{"formula": "clean Ge(111)-(2×2) with adatoms", "case": "neutral S atom on Ge's site, 1.66 nm² surface cell", "xc": "HSE06-D3(BJ)//r2SCAN+rVV10", "remark": "r2SCAN+rVV10 missed its lab check; the dopant has lost some of that site's bonds", "segregation energy from the sixth atomic layer to an adatom's place (negative if favourable) [eV]": -1.82}